* reaction RuCp2* + H* → Ru(Cp)* + CpH* on Al/Ru-terminated RuAl(110): RPBE//rev-vdW-DF2 (remark: this method puts whole depositions too far uphill) reaction energy (each species adsorbed separately) -1.00 eV
* Bi3SbTe6 [R-3m], O_i, ordered alloy: hybrid DFT (HSE06) distance from the O atom to its nearest neighbour, Sb (charge 0) 2.00 Å, distance from the O atom to its nearest neighbour, Sb (charge -2) 2.06 Å
* gas-phase reaction NbF3I2 + HI → NbF2I3 + HF: ωB97X-D3(BJ) reaction entropy at 298 K and 1 bar -15.2 J/(mol K), zero-point contribution to the reaction enthalpy 5.9 kJ/mol
* Co atom replacing Si at the coincident-lattice interface between tetragonal WSi2(110) and the Si-terminated (111) face of 3C-SiC, one solute per 0.71 nm² of interface, lattice-matched at 4:9 surface cells with a 0.2° twist, mismatch strain of -1.7% and -2.5% taken up by SiC: DFT (r2SCAN) (remark: not checked against measurements; an idealized interface, with no sites tried inside the SiC; may not be fully relaxed; includes a transfer of charge that parted faces wouldn't have) free-surface segregation energy from a substitutional site in bulk WSi2 (negative if bound) (solute on the SiC fracture surface) 0.06 eV